DFT results

When wurtzite AlN with La on 4.17% of the cation sites (stress-free, one quasi-random Al46La2N48 cell) is calculated with r²SCAN, the piezoelectrically stiffened longitudinal sound velocity along the c axis is 10.43 km/s.

We ran GGA-PBEsol on Be-doped wurtzite ZnO with Be on 33.3% of cation sites (fully relaxed, single Zn$_{32}$Be$_{16}$O$_{48}$ SQS) (remark: not checked against measurements) and found that its piezoelectrically stiffened longitudinal sound velocity along the c axis is 7.11 km/s.